r2SCAN+rVV10 predicts that Li2CdSnS4 [Pmn21] has a ¹¹⁹Sn QS of 0.04 mm/s.
r2SCAN+rVV10 predicts that Tb3CuSnSe7 [P6_3] has a ¹¹⁹Sn QS of 0.17 mm/s.